DFT results

| Compound | Space group | System | Theory | CBM effective mass [m_0] |
|---|---|---|---|---|
| Ga2S2Te | I41md | -1% biaxial strain in the (110) plane | r²SCAN | 0.42 |
| La2Hf2O5Se2 | I4/mmm | +1.5% biaxial strain in the (001) plane | r²SCAN | 0.64 |